Calculated properties

## zinc-blende Si0.5Ge0.5, Zn substituting for Si (Zn_Si), an ordered alloy, charge 0, spin 1, about C3v symmetry, nucleus: Si with 4 Ge at 2.40 Å, 6.04 Å from the atom with the most spin, mean of 6 alike
DD-PBE0 on HSE06 geometries results
remark: probably depends on the cell's size
net spin on the atom (in its Voronoi cell): 0.014 electrons

## clean α-Al2O3(1-102) surface, ordered monolayer of the thiol C8H18S (R-SH → RS* + H*, R = octyl, H* on a surface anion), Γ = 4.11 molecules nm⁻², 1/cell
optB88-vdW on rev-vdW-DF2 geometries results
remark: not checked against measurements
reaction energy per molecule (from the uncoated surface and the gas, negative if favourable): -2.38 eV

## cubic AlN (F-43m), under (111)[1-10] shear, all other stress components relaxed
HSE06 on r2SCAN geometries results
remark: on a coarse k-mesh that may miss the band edges
band gap (at r2SCAN's highest stress): 4.17 eV

## tetragonal ordered In0.5Al0.5P (P-4m2), As substituting for P (As_P), μ_i = μ_i(pure element) for every species
HSE06 hybrid DFT results
remark: not checked against measurements
formation energy with Fermi level in mid gap: 0.14 eV
most stable charge with Fermi level in mid gap: 0.00 e
formation energy with Fermi level at valence band top (charge 0): 0.14 eV

## TiSi2O6 (amorphous), one Xe atom, at one cell's bottleneck, in a ring of 4 Ti, 4 Si and 8 O atoms, centred 1.49 Å from the nearest atom of the undisturbed glass, closest contact Xe to O 2.76 Å
r2SCAN+rVV10 results
remark: not checked against measurements; a learned potential made the glass; bonds of the glass change; counted from a lower form of the glass
barrier to diffusion (highest point of the easiest path through the glass, relative to the lowest site): 2.42 eV

## the reactant complex of the gas-phase reaction MoCp2 + B(OH)(OSiH3)2 → MoH(OB(OSiH3)2)Cp2, triplet; second reactant: a molecular model of boron's hydroxyl; surface modeled: silica
ωB97X-D3(BJ) results
H-O distance (bond that the reaction breaks): 0.98 Å
H-O Mayer bond order (bond that the reaction breaks): 0.86
Mo-H distance (bond that the reaction forms): 2.69 Å
Mo-H Mayer bond order (bond that the reaction forms): 0.06
Mo-O distance (bond that the reaction forms): 3.66 Å
Mo-O Mayer bond order (bond that the reaction forms): 0.00

## hexagonal Ru (P6_3/mmc), pair of chlorine atoms substituting for ruthenium in off-center positions, periodic simulation cell of 96 sites
PBEsol on rescaled r2SCAN geometries results
remark: not checked against measurements; may include binding to the vacancy beside Cl; the two sharing one site, which wasn't tried, may be lower; only an order of magnitude, with no vibrational entropy
log10 of the equilibrium pairing constant (the pairs' concentration over the product of the lone atoms', all per host atom, in dilute solution at 100 °C): 14.8
log10 of the equilibrium pairing constant (the pairs' concentration over the product of the lone atoms', all per host atom, in dilute solution at 400 °C): 8.4

## free-standing (011)-oriented film of polar orthorhombic HfO2 (Pmn21, 5 cation layers thick), indexed on a 3.4 × 5.1 × 3.8 Å cell, at -3% biaxial strain, bare, faces named by its polarization as cut
r2SCAN+rVV10 results
remark: not checked against measurements; the film left that phase as it relaxed, and what it became depends on the search
effective coordination number in cation layer 1 (counted from the polarization's positive face): 6.0
effective coordination number in cation layer 2 (counted from the polarization's positive face): 6.7
effective coordination number in cation layer 3 (counted from the polarization's positive face): 6.7
effective coordination number in cation layer 4 (counted from the polarization's positive face): 6.7
effective coordination number in cation layer 5 (counted from the polarization's positive face): 6.0

## interstitial F at the coincidence interface of Al3Sc(111) with Si-terminated 3C-SiC(111), areal solute density 1/1.16 nm⁻², commensurate 4:13 surface cells, θ = 13.9°, ε(SiC) = 4.1%, 4.1%
RPBE results
remark: the same calculation in r2SCAN missed its lab check; an idealized interface, with no sites tried inside the SiC; the conductor would break within itself first; includes a transfer of charge that parted faces wouldn't have
Rice-Wang change in the work of separation per solute atom (negative if embrittling) (solute on the SiC fracture surface): -2.69 eV

## CH3CH* → CH3* + CH* on the Sc/Si-terminated ScSi(010) surface (lattice parameters c < a < b)
rev-vdW-DF2 results
remark: this method missed its lab check
activation barrier from the adsorbed reactant: 0.94 eV

## bare Ge(100) in the p(2×2) buckled-dimer reconstruction, surface Ge atom (bonded to 3 Ge, and to Cl of the adsorbate; 0.5 Å below the adsorbate-free surface's top heavy atom) beside the adsorbed product of the step AlCl3 → AlCl2* + Cl*, adsorption density 0.78 nm⁻²
PBEsol ΔSCF on r2SCAN+rVV10 geometries results
remark: its lab check passed, but had no case like this; a 3p hole stands in for the 3d one; the product may have lower forms
core-level Ge 3d5/2 binding energy (from the vacuum level of the adsorbate-free surface, calibrated to one measured line): 34.29 eV
core-level Ge 3d5/2 binding-energy shift (relative to the substrate's own line): 0.47 eV

## Nb at the Σ5 (310)[001] symmetric tilt grain boundary in fcc Cu, one solute atom per 0.81 nm²
r2SCAN meta-GGA results
remark: not checked against measurements
free-surface segregation energy from a substitutional site in bulk Cu (negative if bound) (solute at its most stable site on either fracture surface): -0.38 eV

## orthorhombic AlNi2Lu2 (Immm), J ∥ [100] on (011), single crystal, Fuchs-Sondheimer-type diffuse surfaces with p = 0
r2SCAN + a Boltzmann size-effect model results
remark: not checked against measurements; its bulk resistivity comes from a calculation that missed its lab check
square-wire resistivity at 295 K (5 nm wide): 19.5 μΩ cm
square-wire resistivity at 295 K (10 nm wide): 15.0 μΩ cm
square-wire resistivity at 295 K (20 nm wide): 12.7 μΩ cm

## monoclinic ZrO2 (P21/c), Sc on Zr's site next to Si on Zr's site, in its lowest form at each charge
HSE06 hybrid DFT results
remark: not checked against measurements
change in formation energy at a hydrostatic volume change of -1.5% (charge -1, Fermi level at the valence band top): 30 meV
change in formation energy at a hydrostatic volume change of +1.5% (charge -1, Fermi level at the valence band top): -18 meV
change in formation energy at -2% biaxial strain in the (001) plane (charge -1, Fermi level at the valence band top): -280 meV
change in formation energy at +2% biaxial strain in the (001) plane (charge -1, Fermi level at the valence band top): 120 meV
change in formation energy at -1% strain under uniaxial stress along [100] (charge -1, Fermi level at the valence band top): 3 meV
change in formation energy at +1% strain under uniaxial stress along [100] (charge -1, Fermi level at the valence band top): -2 meV

## trigonal Al3Pt2 (P-3m1), interstitial N atom (N_i), one host Pt atom pushed out of its lattice position
PBEsol + defect scattering theory results
remark: not checked against measurements; less reliable, as a host atom has left its site; spin-orbit coupling would change it
residual resistivity in the dilute limit (averaged over directions): 42.6 μΩ cm per at.%

## bulk YF3 (Pnma), etch reaction YF3(s) + 2 HI(g) → YFI2(g) + 2 HF(g)
HSE06-D3(BJ)//r2SCAN+rVV10 results
remark: only r2SCAN+rVV10 has a lab check's verdict
overall reaction energy per atom removed: 4.43 eV

## (001)-oriented anatase TiO2 after surface hydroxylation (4.7 × 10¹⁴ terminal OH groups/cm²), O atom (in C2H7O3Ti; bonded to C and Ti, and to Ti of the surface) of the adsorbed product of the step O-Ti(OMe)3* + H2O → O-Ti(OH)(OMe)2* + MeOH (earlier: Ti(OMe)4 monomer binds at O-H and loses OMe as MeOH), adsorption density 0.78 nm⁻²
HSE06 ΔSCF on r2SCAN+rVV10 geometries results
remark: its lab check passed, but had no case like this; the real surface's full reconstruction is left out; the product may have lower forms
core-level O 1s binding energy (from the vacuum level of the adsorbate-free surface, calibrated to one measured line): 537.32 eV
core-level O 1s binding-energy shift (relative to the substrate's own line): 1.56 eV

## Si4O5N2 (amorphous), reaction Si-O + HBr → Si-Br + H-O of one molecule with one Si-O bond, at the bond giving the lowest saddle point located
rev-vdW-DF2 on r2SCAN+rVV10 geometries results
remark: barely checked against measurements; a learned potential made the glass; probably about 0.2 eV too low, to judge by coupled cluster on molecules
activation barrier (from the molecule's lowest state beside the bond): 0.38 eV

## N(CH3)2-precovered Mo(110) (3.6 N(CH3)2 per nm²) with adsorbed Zn(C2H5)2, surface cell area 1.12 nm²
optB88-vdW//rev-vdW-DF2 results
remark: the same calculation in rev-vdW-DF2 missed its lab check on clean surfaces; the layer rearranges into a higher form than its reference, and a lower one may exist; an adsorbed state may be short-lived
adsorption energy (negative if bound): -0.58 eV

## amorphous SiO2 surface model (OH coverage = 4.1 nm⁻²), band of the symmetric C-H stretch of CH3 bonded to N (2 modes per cell) at the reacting site before the step O-H* + (O)2Hf(NEtMe)2* → (O)3Hf(NEtMe)* + HNEtMe (earlier: Hf(NEtMe)4 binds at O-H and loses NEtMe as HNEtMe, then the grafted group loses NEtMe as HNEtMe to another O-H), cell area 1.5 nm²
rev-vdW-DF2 results
remark: not checked against measurements; one small patch, and a learned potential made the glass
infrared intensity (per cell, field normal to the surface): 81 km/mol

## SiH2Cl on Si-terminated TaSi2(10-12) with 7.9 Br atoms per nm² preadsorbed, surface cell area 1.53 nm²
r2SCAN+rVV10//rev-vdW-DF2 results
remark: the same calculation in rev-vdW-DF2 missed its lab check on clean surfaces; the surface itself rearranges; the layer rearranges into a higher form than its reference, and a lower one may exist; an adsorbed state may be short-lived; the layer has a lower arrangement that the search missed; may include a further rebuilding of the surface
formation energy (against SiH4(g), HCl(g) and H2(g)): -0.63 eV
change in adsorption energy from the clean surface (positive if weaker): 1.23 eV

## unsupported (010) nanosheet comprising 6 cationic layers of orthorhombic Pca21-Hf0.5Zr0.5O2, polar axis c, Hf and Zr in alternate planes, 2×1 cell, bare, doped with 2 La for Hf and 1 O vacancy per 53 Å² cell, dopants in the second cation layer
r2SCAN+rVV10 results
remark: not checked against measurements; includes a move of the O vacancy to the surface
mean effective coordination number of La: 7.25
mean bond length of La: 2.455 Å
mean Bader charge of La: 2.16 e
shortest distance from La to La: 3.83 Å
shortest distance from La to O vacancy: 4.05 Å
mean change in the bond vectors far from the dopants: 0.15 Å

## adsorbate-free Co(0001), Ge atom (in GeH3; bonded to 3 H, and to 3 Co of the surface) of the adsorbed product of the step GeH4 → GeH3* + H*, adsorption density 1.19 nm⁻²
r2SCAN ΔSCF on r2SCAN+rVV10 geometries results
remark: not checked against measurements; a 3p hole stands in for the 3d one; the product may have lower forms
core-level Ge 3d5/2 binding-energy shift (relative to Ge bonded to 4 H in gaseous GeH4, after adding the adsorbate-free surface's work function): -2.70 eV
initial-state part of the Ge 3d5/2 shift (relative to Ge bonded to 4 H in gaseous GeH4, after adding the adsorbate-free surface's work function): 0.87 eV
final-state (screening) part of the Ge 3d5/2 shift (relative to Ge bonded to 4 H in gaseous GeH4, after adding the adsorbate-free surface's work function): -3.57 eV

## Al_Si substitutional defect at the coincidence-site-lattice interface of Si-terminated CoSi2(111) and Ru(0001), one impurity atom per 0.86 nm², near-coincidence match of 7:13 surface cells, in-plane rotation 5.2°, misfit accommodated by straining the ruthenium 2% and 2%
DFT (PBEsol) results
remark: the same calculation in r2SCAN missed its lab check; an idealized interface, with no sites tried inside the Ru; the conductor would break within itself first
Rice-Wang change in the work of separation per solute atom (negative if embrittling) (solute on the Ru fracture surface): 1.55 eV